triclinic Ga7BAs4Sb4 (#1), Ge-for-As substitution (site 1 of 4), substitution level 1/8; DFT-LDA; calculated energy gap between occupied and unoccupied states 0.000 eV
rhombohedral CaMgAu4In2 (#166), (11-20) slab, d_slab = 9.5 Å; HSE; workfunction 4.05 eV
cubic WPd12 (#204), (0 0 1) slab, d_slab = 3.7 Å; PBEsol+DMFT; long-time d-shell moment in the paramagnet (maximum over sites) 0.068 μB; maximum instantaneous local moment of a d shell 0.717 μB; quasi-particle mass in units of the bare band mass 1.097
trigonal HfNbCSn (#164); GGA-PBEsol; formation enthalpy -0.70 eV/atom
α-MoB2 (P6/mmm); r²SCAN; DOS near E_F (about ±0.4 eV) 0.482 states/eV per atom
rhombohedral Hf4TiV2N7 (#160); GGA-PBEsol (remark: not the ground state; doubtful); lattice constant a 3.093 Å; lattice parameter c 52.17 Å
Mo2S2SeTe (C2/m); MACE-MPA-0+D3(BJ) (machine-learned potential); lowest optical-branch frequency at the BZ center (negative for an imaginary mode) 18.38 1/cm
monoclinic MgTiNb2O8 (#5), Ge-for-Nb substitution (8-fold site), substitution level 1/4; PBEsol+U; total spin moment m_s of the cell 1 μB; highest spin moment of any atom 0.207 μB
orthorhombic SnSi3C2Ge2 (#42); GGA-PBEsol; calculated E_gap 0.00 eV
monoclinic Rb2NbF2Br4 (#12), (1 1 0) slab, d_slab = 11.9 Å; PET-MAD-S 1.6 (machine-learned potential); E_surf 0.08 J/m2
trigonal ZrTiSnS6 (#156), Ta-for-Ti substitution, substitution level 1/4; rVV10 (remark: doubtful); total spin moment m_s of the cell 1 μB
rhombohedral Fe11RuSi2 (#160), distant dopant pair; r2SCAN+rVV10; DOS near E_F (about ±0.4 eV) 0.612 states/eV per atom; spin polarization around the Fermi energy -31.43 %; total spin moment m_s of the cell 57.2 μB; highest spin moment of any atom 2.758 μB
Mn2Co3Ni3 (P4mm); PET-OMat-S (machine-learned potential); modulus of rigidity (Hill average) 83.87 GPa; modulus of elasticity (Hill average) 200.9 GPa; elastic constant C11 175.3 GPa; elastic constant C12 91.53 GPa; elastic constant C13 76.64 GPa; elastic constant C33 160.6 GPa
rhombohedral Pd3SbO8 (#166), neutral interstitial O, 24 atoms/cell; r²SCAN; maximum displacement of a host atom from its unrelaxed position 0.630 Å
monoclinic Hf3ZrS7Se (#6), Pt-for-Hf substitution (site 2 of 3), substitution level 1/6; r2SCAN+D3(BJ); energy of substitution 5.17 eV
LaPt3Al2 (Cmcm); GGA-PBEsol; volume 18.5 Å³ per atom
Ta3B4 (Immm), Br substituting for B (3-fold site), 1 in 20; GGA-PBEsol; energy of substitution 10.39 eV
tetragonal FeZn2 (#139), (1 1 0) slab, d_slab = 9.1 Å; r²SCAN; E_surf 1.56 J/m2
tetragonal Si3Ge2Sn (#119), neutral missing Si atom (next to 2 Ge and 2 Si), 30-atom supercell, referenced to the pure elements; PET-MAD-S 1.6 (machine-learned potential) (remark: doubtful: a label or description may not fit the structure that was computed); formation energy 1.29 eV
triclinic Mg2In4Ga (#1); SG4; DOS near E_F (about ±0.4 eV) 0.412 states/eV per atom
SrMgAg5, (100) film, about 7 Å thick, with Li for the outermost Ag; GGA-PBEsol; avg. NN distance r_NN 2.764 Å; thickness excluding van der Waals radii 6.663 Å; substituent–host nearest-neighbor distance in the film 2.672 Å
monoclinic Ca2VMnO7 (#8), neutral missing O atom (site 3 of 5), 33-atom supercell, referenced to the pure elements; HSE; formation energy 0.89 eV
hexagonal La3PdSn3Ge2 (#189), (10-10) slab, d_slab = 6.6 Å; r²SCAN; workfunction 2.43 eV
CaLa2Ag6 (P6/mmm); mBEEF; DOS near E_F (about ±0.2 eV) 0.694 states/eV per atom